## B20 RhSi
r²SCAN results
centre of the filled Rh d states: -3.54 eV

## RhW [Pmma, #51]
r²SCAN results
centre of the filled Rh d states: -3.27 eV

## B23Rh24Si [P-3m1, #164]
r²SCAN results
centre of the filled Rh d states: -3.95 eV